First-principles data

| Formula | Space group | Functional | Remark | Result |
|---|---|---|---|---|
| BiPS | P1, triclinic | r²SCAN+D3(BJ) | doubtful: the cells may differ in a second way, such as a distortion that only some of them made, so their differences needn't come from the stated change | lattice parameter along the a axis 4.388 angstrom; cell parameter along the b axis 5.804 angstrom; cell length c 6.906 angstrom; calculated density 5.935 g/cc; ⟨d_NN⟩ 2.311 angstrom; average nearest-neighbor distance around Bi (CN = 2) 2.679 angstrom |
| Sr2PdAgP2 | P-6m2 | r2SCAN meta-GGA | - | lattice parameter along the a axis 4.255 angstrom; cell length c 8.682 angstrom; calculated density 5.508 g/cc; ⟨d_NN⟩ 2.719 angstrom |
| BiSc2SbO8 | Cmmm, orthorhombic | r2SCAN meta-GGA | - | lattice parameter along the a axis 6.675 angstrom; cell parameter along the b axis 6.933 angstrom; cell length c 6.444 angstrom; calculated density 6.110 g/cc; ⟨d_NN⟩ 2.023 angstrom |
| HgCdSTe | Cm, monoclinic | r2SCAN meta-GGA | - | lattice parameter along the a axis 14.64 angstrom; cell parameter along the b axis 4.425 angstrom; cell length c 7.594 angstrom; calculated density 6.490 g/cc; ⟨d_NN⟩ 2.621 angstrom; β (conventional cell) 100.6 ° |